Simulation summary

formula; space group; case; method; DOS near EF (about ±0.4 eV) [states/eV per atom]
Zr₂SSe₂Te; P3m1, #156; +2% [11̄00] uniaxial strain, lateral dimensions fixed; r2SCAN+rVV10; 0.319